Computed values

Crystal; Symmetry; System; Theory; Remark; Result
amorphous 10:1:1 indium-gallium-zinc oxide; -; "O atom (bonded to 3 In and 1 Zn; 2.78 Å from the defect) at an O vacancy (charge +2; the missing O was bonded to 2 In and 1 Zn; nearest metals Zn at 1.7 Å, In at 2.5 Å, In at 2.6 Å, In at 3.4 Å and In at 3.5 Å)"; r2SCAN; "not checked against measurements; a learned potential made the glass; without the cell's charged background, about 0.2 eV higher per unit of positive charge; with the core hole its sign may differ"; "O 1s XPS binding energy shift (initial-state approximation) referenced to the mean of all O sites in the defect-free film 0.31 eV; initial-state contribution to the O 1s binding energy shift, referenced to the same atom with no defect present 0.26 eV"
bare wurtzite ZnO(10-10); -; ordered monolayer of the carboxylic acid C7HF5O2 (R-COOH → RCOO* + H*, R = pentafluorophenyl, H* on a surface anion); r²SCAN+rVV10 on rev-vdW-DF2 geometries; "not checked against measurements; a small difference, which magnifies errors"; "energy change per molecule added on taking the packing density from 2.39 to 2.98 per nm² (negative if energy is released) -3.0 eV; energy change per molecule added on taking the packing density from 2.98 to 3.98 per nm² (negative if energy is released) -2.0 eV"
Se replacing a dangling-bond N atom whose three back-bonds go to Ga, near the SiO2/GaN interface on the polar faces of GaN; -; at a depth of 1.1 Å in GaN, measured from interface 2 between its N face (000-1) and SiO2; TASK; "one site in one model; one charge is only metastable; its depth differs with its charge; the same calculation in HSE06 missed its lab check"; ε(+2/+1) − E_VBM, GaN -0.47 eV
α-cristobalite SiO2(101) with a single-silanol density of 4.9 nm⁻²; -; "band of the rock of CH3 bonded to Si (mixed with the antisymmetric Si-C stretch of CH3 bonded to Si; the 2nd highest in wavenumber of 3 such; 2 modes per cell) at the reacting site before the step O-SiMe3* + SiH2Cl2 → O-SiH2Cl* + SiMe3Cl (earlier: SiMe3(NMe2) binds at O-H and loses NMe2 as HNMe2), cell area 1.6 nm²"; r²SCAN+rVV10; such values missed their lab check in r2SCAN+rVV10; "lowest harmonic frequency in the band 758 cm^-1; maximum harmonic wavenumber among the band's modes 767 cm^-1"
4H-SiC (P63mc) with Mg on 1.56% of the Si sites (7.6×10²⁰ cm⁻³); -; periodic array of neutral dopants, site beside 4 C (quasi-cubic), at the undoped r2SCAN lattice, site symmetry 3m, no spin-orbit coupling; HSE06 on r²SCAN geometries; "not checked against measurements; another form is close in energy, and other methods may prefer it"; "doping-induced shift of the lowest level of the split conduction band edge (minority spin) 0.011 eV; spectral weight of the lowest level of the split conduction band edge (minority spin) 66 %; shift of the second-lowest minority-spin CBM-derived level upon doping 0.082 eV; spectral weight of the second-lowest-energy component of the split conduction band minimum in the minority-spin channel 32 %"
organosilicate glass (SiCOH) with one methyl group to each Si (modelled as Si22C22O33H66); -; reaction Si-O + CH3OH → Si-OCH3 + H-O of one molecule with one Si-O bond, at one 1.63 Å bond picked as typical, with the attacked Si bonded to 3 O and 1 C, and the leaving O to 2 Si at an angle of 130° to the bond; rev-vdW-DF2 on r²SCAN+rVV10 geometries; "not checked against measurements; the glass is a bond-switching model"; ΔE(free molecule + empty glass → pre-reaction complex) -0.38 eV
acetylacetone (enol) adsorbed on hydroxylated α-Al2O3(0001), with 5.1 terminal OH and 5.1 bridging OH per nm²; -; coverage 0.73 × 10¹⁴ cm⁻², molecular state; ωB97M-V//r²SCAN+rVV10; "not checked against measurements; a bond of the surface opens"; adsorption energy E_ads (negative = exothermic) -1.48 eV
single Sn atom adsorbed on the Cl-passivated Si(100)-2×1 surface with one Cl per dimer atom; -; -; r²SCAN+rVV10; "this method missed its lab check on metal adatoms; the adatom is metastable, as it's lower once it enters or rearranges the surface"; E_ads (vs. isolated atom, negative = bound) -1.335 eV
Nb; Im-3m; sheared along [11-1] on (112), cell otherwise free to relax; r2SCAN; "the structure may change to another form before the highest stress; past the first instability in r2SCAN"; "stiffness of the softest long-wavelength acoustic mode at a shear strain of 31.5% -3.1 GPa; stiffness of the softest long-wavelength acoustic mode at a shear strain of 38.5% -27.9 GPa"
product complex of the gas-phase ligand exchange Ir(acac)(cod) + Al(CH3)2Cl → Ir(cod)Cl + Al(acac)(CH3)2; -; "singlet; acac: acetylacetonate, cod: 1,5-cyclooctadiene"; PBE0-D3(BJ)//ωB97X-D3(BJ); not checked against measurements; ΔH_298 with respect to the isolated reactants -166.0 kJ/mol
amorphous In-Ga-Zn oxide (In:Ga:Zn = 1:2:1); -; "O atom (bonded to 2 In and 2 Ga; 3.96 Å from the defect) at interstitial H (charge +1; as a hydroxyl; nearest metals Ga at 2.4 Å, Zn at 2.6 Å, Ga at 2.7 Å, Ga at 3.3 Å and In at 3.4 Å)"; HSE06 on r²SCAN geometries; "such values missed their lab check; a learned potential made the glass"; ¹⁷O quadrupolar coupling constant C_Q 2.93 MHz
amorphous 4:1:1 indium-gallium-zinc oxide; -; "In atom (with a share of the trapped electrons; neighbours O at 2.16, 2.18, 2.30 and 2.50 Å; nearest metal Ga at 2.78 Å; 3.07 Å from the defect) at an O vacancy holding one H (charge -1; as H on metal; the missing O was bonded to 3 In; nearest metals In at 2.0 Å, In at 2.1 Å, In at 2.3 Å, In at 3.1 Å and In at 3.3 Å)"; r2SCAN; "such values missed their lab check, which had only other elements; a learned potential made the glass; metals trap two of the electrons, and in HSE06 such forms are almost never as stable as charge +1; includes a lasting rearrangement of the glass"; "¹¹⁵In quadrupole coupling C_Q (eQV_zz/h) -283 MHz; EFG tensor asymmetry 0.35"
CH3O adsorbed on Rh(111) precovered with 2.5 Me-amd per nm²; -; 1.57 nm² cell, Me-amd: N,N'-dimethylacetamidinate; RPBE//rev-vdW-DF2; the same calculation in rev-vdW-DF2 missed its lab check on clean surfaces; ΔE_form with CH4, H2O and H2 gases as the energy reference 2.01 eV
aqueous-phase scission of the titanium–oxygen bond in Ti(OH)2F-OTi(OH)3 (a molecular model for TiO2) by H2O2 (whose oxygen–oxygen bond stays intact); -; 3 extra explicit H2O, [etchant] = 1 M, incoming ligand coordinates to the metal first; PBE0-D3(BJ)/SMD//B3LYP-D4; "this method missed its lab check; the change with temperature is unreliable; the metal has fewer neighbors than in many solids, so may react far more easily than its film; the metal may hold too few waters; ωB97M-V's barriers on metals are below measured ones; forms with a further bridge, which can be much lower, were left out"; log₁₀(k_TST/s⁻¹) per bond (80 °C, [etchant] = 1 M) 6.9
SiHCl3* → SiHCl2* + Cl* on I-precovered, Si-terminated NbSi2(10-12) (5.2 I/nm²); -; surface cell area 1.53 nm²; harmonic transition-state theory on optB88-vdW//rev-vdW-DF2; "the same calculation in rev-vdW-DF2 missed its lab check on clean surfaces' barriers; the surface itself rearranges"; "log10(k1/s⁻¹), forward step, T = 200 °C -6.1; log10(k1/s⁻¹), forward step, T = 300 °C -3.0; log10(k1/s⁻¹), forward step, T = 400 °C -0.8"
bare m-ZrO2(-111) surface; -; Si atom (bonded to 3 H and N, and to O of the surface) of intact adsorbed trisilylamine, surface concentration Γ = 0.75 nm⁻²; r²SCAN on r²SCAN+rVV10 geometries; at best metastable, as a reacted form is lower; "initial-state Bader charge of Si (no core hole) 2.84 e; Q_Bader of Si (final state, incl. core-hole charge) 2.24 e; Bader electrons gained by the adsorbate upon core-hole creation (overestimates the charge transfer) 0.34"